First-principles data

Ru at the Σ9 (111)/(-1-15)[1-10] asymmetric tilt grain boundary in fcc Cu, one solute atom per 1.00 nm² by DFT (r2SCAN) (remark: not checked against measurements) -> free-surface segregation energy from a substitutional site in bulk Cu (negative if bound) (solute left where the cleavage finds it) 0.32 eV
Mg at the coincidence interface between Cu(111) and bcc Ta(110), one solute per 0.78 nm² of interface, lattice-matched at 14:10 surface cells with a 10.2° twist, mismatch strain of 3.1% and -2.7% taken up by Ta by DFT (r2SCAN) (remark: not checked against measurements; an idealized interface, with no sites tried inside the Ta; the conductor would break within itself first) -> free-surface segregation energy from a substitutional site in bulk Cu (negative if bound) (solute on the Cu fracture surface) -0.58 eV
Ta at the Cu(111)/TiN(111) coincidence interface with N-terminated TiN, one solute per 0.66 nm² of interface, lattice-matched at 4:3 surface cells with a 30° twist, mismatch strain of -2.4% and -2.4% taken up by TiN by DFT (r2SCAN) (remark: not checked against measurements; an idealized interface, with no sites tried inside the TiN; the two sides sheared, so it depends on the coverage) -> free-surface segregation energy from a substitutional site in bulk Cu (negative if bound) (solute on the TiN fracture surface) -3.43 eV
Mg at the Cu(111)/TaN(0001) coincidence interface with N-terminated WC-type TaN, one solute per 0.66 nm² of interface, lattice-matched at 4:3 surface cells with a 30° twist, mismatch strain of -0.6% and -0.6% taken up by TaN by DFT (r2SCAN) (remark: not checked against measurements; an idealized interface, with no sites tried inside the TaN; the fracture surfaces are metastable) -> free-surface segregation energy from a substitutional site in bulk Cu (negative if bound) (solute on the TaN fracture surface) -2.27 eV